First-principles data

Within HSE, an Ag atom occupying a Si lattice site in 4H-SiC (4H polytype, charge -2, spin 1/2, on the hexagonal site of Si, about C1 symmetry, nucleus: Ag with 4 C at 2.14 to 2.16 Å, part of the defect, 2.15 Å from the atom with the most spin) (remark: transition-metal guests' couplings missed their lab check; the orbital term is left out, and may be large) is found to have a silver-107 anisotropic hyperfine interaction parameter b (with A∥ = a + 2b) of -20.5 MHz.